[RPBE ΔSCF on r2SCAN+rVV10 geometries] bare Ru(0001), F atom (bonded to 3 Ru of the surface) of adsorbed atomic F, coverage 0.99 per nm² (remark: its lab check passed, but had no case like this): BE(F 1s) relative to the Fermi edge with single-line experimental calibration = 683.18 eV
[PBEsol ΔSCF on r2SCAN+rVV10 geometries] bare W(110) surface, F atom (bonded to C; one of 5 alike) of intact adsorbed hexafluoroacetylacetone (enol), surface coverage 0.88 nm⁻² (remark: its lab check passed, but had no case like this): BE(F 1s) relative to the Fermi edge with single-line experimental calibration = 687.38 eV
[PBEsol ΔSCF on r2SCAN+rVV10 geometries] pristine (-111) facet of m-HfO2, F atom (bonded to C; one of 6 alike) of intact adsorbed octafluorocyclobutane, surface coverage 0.76 nm⁻² (remark: its lab check passed, but had no case like this): EB(F 1s) (adsorbate-free surface E_vac = 0, calibrated to one experimental line) = 694.35 eV
[HSE06 ΔSCF on r2SCAN+rVV10 geometries] clean α-Al2O3(0001), F atom (bonded to W; one of 4 alike) of intact adsorbed WF6, surface coverage 0.73 nm⁻² (remark: its lab check passed, but had no case like this; partly dissociated, with a bond stretched by over 18%; at best metastable, as a reacted form is lower; a bond of the surface opens; less sure, as electrons probably drifted into a level that the hole pulls down): EB(F 1s) (adsorbate-free surface E_vac = 0, calibrated to one experimental line) = 690.68 eV
[HSE06 ΔSCF on r2SCAN+rVV10 geometries] bare amorphous InGaZnO4 substrate, F atom (bonded to Ga of the surface; F-surface Ga 1.75 Å) of reacted NF3 (split into NO (with O from the slab, on O), F (on In and Zn) and 2 × F (on Ga)), surface coverage 0.86 nm⁻² (remark: its lab check passed, but had no case like this; one small patch, and a learned potential made the glass; other products may be lower): EB(F 1s) (adsorbate-free surface E_vac = 0, calibrated to one experimental line) = 689.98 eV
[PBEsol ΔSCF on r2SCAN+rVV10 geometries] bare Mo(110), F atom (in F3Si; bonded to Si, and to Mo of the surface; one of 2 alike) of reacted SiF4 (split into F3Si (on Mo) and F (on Mo)), coverage 0.89 per nm² (remark: its lab check passed, but had no case like this; other products may be lower): BE(F 1s) relative to the Fermi edge with single-line experimental calibration = 685.75 eV
[r2SCAN ΔSCF on r2SCAN+rVV10 geometries] α-cristobalite SiO2(101) slab terminated by 2.4 Me3SiO and 2.4 OH groups per nm² of surface, F atom (in C4F6; bonded to C; F-C 1.31 Å; one of 3 alike) of reacted hexafluorobutadiene (turned into C5H3F6 (with CH3 from the slab, on Si)), surface coverage 0.61 nm⁻² (remark: its lab check passed, but had no case like this; one of several forms of this termination; other products may be lower): EB(F 1s) (adsorbate-free surface E_vac = 0, calibrated to one experimental line) = 693.10 eV
[HSE06 ΔSCF on r2SCAN+rVV10 geometries] β-Si3N4(0001) termination carrying 6.0 NH2 + 6.0 NH per nm², F atom (in C2F3O2, which has no bond to the surface; bonded to C; one of 3 alike) of reacted CF3COOH (split into C2F3O2 (with no bond to the surface) and H (on N)), surface coverage 0.67 nm⁻² (remark: its lab check passed, but had no case like this; other products may be lower): EB(F 1s) (adsorbate-free surface E_vac = 0, calibrated to one experimental line) = 692.08 eV